DFT results

Crystal & Case & Method & Remark & Adsorption energy before reaction, E(adsorbed) − E(separated) [eV] & Overall reaction energy, from the separated reactants to the product [eV] \\
\hline
Ge(001)-(2×1) with all other surface sites capped by H & reaction BCl3(g) → BCl2* + Cl* (dissociative adsorption) at the two atoms of one dimer (bare Ge and bare Ge), 2.56 nm² cell & rev-vdW-DF2//r2SCAN+rVV10 & not checked against measurements & -0.58 & -1.25 \\